DFT results

β-Si₃N₄ (0001) covered by 6.0 F and 6.0 NH per square nanometre, Al atom (bonded to 3 C, and to F of the surface) of intact adsorbed AlEt3, surface coverage 0.67 nm⁻² | r²SCAN+rVV10 (remark: at best metastable, as a reacted form is lower) | aluminum–carbon bond length: 1.97 angstrom | distance from adsorbate Al to the bonded surface F atom: 2.12 angstrom | height along the surface normal, measured from the adsorbate-free slab's topmost heavy atom: 2.1 angstrom